compound, space group, system, theory, remark, result, observed
Li2Ca2Br5Cl, P1, -, SevenNet-0 (machine-learned potential), -, bulk modulus 18 GPa, -
gamma-trisilicon tetranitride, -, +1.8% shear deformation between [001] and [110], r2SCAN, -, low-frequency dielectric constant 12.0, unstrained Si3N4 (amorphous): static permittivity 7.5 (298 K)
AuRhCu2, P4/mmm, -, r2SCAN, -, calculated bandgap 0.00 eV, -
intermetallic Mg2Sc2Ni, I4/mmm, -, MACE-MPA-0 (machine-learned potential), -, second-order elastic constant C44 39.20 GPa; Poisson's ratio from the Hill-averaged bulk and shear moduli 0.271; longitudinal wave speed c_L in a polycrystal 5.467 km s⁻¹; transverse sound velocity v_t of the polycrystalline aggregate 3.062 km s⁻¹; θ_D from the mean sound velocity 371.1 K, -
intermetallic MnFePt, Imm2, with the lattice vectors of MnFeNi, PBEsol, doubtful, mean distance to the closest neighbouring atom 2.417 Å; mean Pt-site bond distance (CN = 12) 2.471 Å, -
titanium sulfide Ti2S, P63/mmc, -, rev-vdW-DF2, -, "near-Fermi-level density of states (DOS, window half-width ≈ 0.2 eV) 0.731 states/eV per atom", -
manganese scandium oxide MnSc2O, R3m, -, r2SCAN+rVV10, -, magnetic moment per atom 0.58 μB/atom, -
NbTiMo2, F-43m, on the lattice of NbWMo2, PBEsol, -, "near-Fermi-level density of states (DOS, window half-width ≈ 0.2 eV) 1.054 states/eV per atom; Fermi-surface average of v_F 5.291 10⁵ m/s; direction-averaged Drude plasma frequency 7.667 eV; product of resistivity and electron mean free path, averaged over directions 5.226 10⁻¹⁶ Ω m²", -